Calculated properties

DD-RSH-CAM with spin-orbit coupling predicts that AlY3O6 (Cmc2_1, orthorhombic) has a calculated E_gap of 7.51 eV.

HSE gives Rb2WO4 (C2/m) a calculated E_gap of 6.25 eV.

r²SCAN gives InPd3Er2 (P-3m1, trigonal) (remark: 4f levels left out) a calculated E_gap of 0.00 eV.

HSEsol gives spinel In2ZnO4 a calculated E_gap of 3.01 eV.

HSE gives Mo3Al2O12 (Pbcn, orthorhombic) a calculated E_gap of 5.43 eV.

r²SCAN predicts that Y4TiN5 (I4/mmm) has a calculated E_gap of 0.00 eV.

HSE gives Li2NaAsO4 (Pmn2_1, orthorhombic) a calculated E_gap of 6.17 eV.

HSE gives Cu2ZnGeTe2S2 (P1) a calculated E_gap of 1.34 eV.

r²SCAN predicts that Al2SnO5 (Pnnm) has a calculated E_gap of 3.24 eV.

HSE gives GaInZnCu2Se5 (C222_1, orthorhombic) a calculated E_gap of 1.27 eV.

HSE gives ZnMg2N2 (I4/mmm, tetragonal) a calculated E_gap of 1.36 eV.

HSE gives Zr2CaBaO6 (I4mm, tetragonal) a calculated E_gap of 4.89 eV.

HSE predicts that Nb4TaBa3O15 (P4/mbm, tetragonal) has a calculated E_gap of 0.00 eV.

an optimally tuned hybrid with spin-orbit coupling predicts that Zn2MgSe3 (Cc, monoclinic) has a calculated E_gap of 3.57 eV.

r²SCAN predicts that MoTi3C3 (Cmcm, orthorhombic) has a calculated E_gap of 0.00 eV.

r²SCAN+D4 gives Ge3Te4 (R-3m) a calculated E_gap of 0.00 eV.